According to PBEsol on HSE06 geometries, La on Zr's site next to W on Hf's site in HfZrO4 (Pc) (polar orthorhombic phase, Hf and Zr in alternate (001) planes, charge 0, spin 1/2, about C1 symmetry, nucleus: W with 7 O at 1.85 to 2.28 Å, part of the defect and with the most spin) has a Voronoi spin population of the atom of 0.679 electrons. At the PBEsol on HSE06 geometries level, Si on Ga's site next to Si on Ga's site in zinc-blende GaP (F-43m) (charge +1, spin 1/2, about C2v symmetry, nucleus: Ga with 4 P at 2.34 to 2.37 Å, 3.86 Å from the atom with the most spin, mean of 2 alike) shows a Voronoi spin population of the atom of 0.042 electrons. At the DD-PBE0 on HSE06 geometries level, a Ti interstitial defect in Ge (at the measured lattice, charge +1, spin 3/2, about Td symmetry, nucleus: Ge with 4 Ge at 2.45 Å, 6.33 Å from the atom with the most spin, mean of 24 alike) shows a Voronoi spin population of the atom of 0.005 electrons. According to hybrid DFT (HSE06), a defect pair of a substitutional Cl impurity at the O site and a substitutional Sc impurity at the Zr site in monoclinic ZrO2 (charge -1, spin 1/2, on the O site with 3 Zr at a mean 2.09 Å, about C1 symmetry, nucleus: Zr with 7 O at 2.05 to 2.30 Å, 5.6 Å from the atom with the most spin) has a Voronoi spin population of the atom of 0.005 electrons, a s-orbital spin population in the atom's PAW sphere of 0.001 electrons and an integrated d spin density inside the atomic PAW sphere of 0.004 electrons.